Computed values

With DFT-PBE, we obtain for HfSi2O6 in C222 (-1% uniaxial strain along [010]) a unit cell dimension a of 5.220 angstrom, a unit-cell edge length b of 9.802 angstrom, a lattice constant c of 6.053 angstrom, a calculated density of 3.546 g cm⁻³, an average distance from each atom to its closest neighbor of 1.663 angstrom and a distance from hafnium to the closest atom in its first coordination shell of 1.945 angstrom. With DFT-PBEsol, we obtain for NaLaGe2O6 in I-42m an E_form of -2.24 eV per atom.